Crystal  Space group  Functional  Result
LaAgSTe  P21/c  GGA-PBE  unit-cell edge length a 6.715 angstrom; unit-cell parameter b 7.878 angstrom; length of lattice vector c 7.791 angstrom; D_calc 6.575 g/cm3; mean nearest-neighbour distance 2.691 angstrom; angle between the a and c axes of the conventional cell 95.02 degrees
KNiZr2F11  P-1  PBE+U  unit-cell edge length a 5.619 angstrom; unit-cell parameter b 5.762 angstrom; length of lattice vector c 7.798 angstrom
Sn2PbSSe2  P-3m1  GGA-PBEsol  unit-cell edge length a 4.182 angstrom; length of lattice vector c 10.25 angstrom; D_calc 6.785 g/cm3; mean nearest-neighbour distance 2.935 angstrom; smallest first-neighbour distance of lead 3.033 angstrom; longest Pb bond length in the first coordination shell 3.033 angstrom
In2MnBa2O6  I4/mmm  PBE+U  unit-cell edge length a 3.916 angstrom; length of lattice vector c 23.14 angstrom